[DFT (r2SCAN)] (110)-oriented In2IrLi surface (space group Fm-3m): surface energy γ = 1.0 J/m2
[r2SCAN+rVV10] (0001)-oriented AlSrSiH surface (space group P3m1) (remark: may be polar): surface energy γ = 0.9 J/m2
[r2SCAN+rVV10] (110)-oriented Os2LaB2 surface (space group Fddd): surface energy γ = 2.1 J/m2
[DFT (r2SCAN)] (112)-oriented Au3Sc2 surface (space group I4/mmm): surface energy γ = 1.3 J/m2
[r2SCAN+rVV10] SrAlGeH (space group P3m1), (01-11) surface (remark: may be polar): surface energy γ = 1.0 J/m2
[r2SCAN+rVV10] (001)-oriented Co2CaGe2 surface (space group I4/mmm), spin-unpolarized: surface energy γ = 1.4 J/m2
[r2SCAN+rVV10] (021)-oriented In2RhLa surface (space group Cmcm): surface energy γ = 1.1 J/m2
[r2SCAN+rVV10] (221)-oriented ZnCu2Zr surface (space group Fm-3m): surface energy γ = 2.2 J/m2